First-principles data

r²SCAN run on Na4Y3NpS8 (R-3m) finished: magnetic moment at the Np site = 3.61 μB
r2SCAN+U run on ZnCr2VO6 (P1) finished: E_VBM − E_VBM(opposite spin) = 1.60 eV, energy of the other spin channel's band edge above the conduction band minimum = 0.72 eV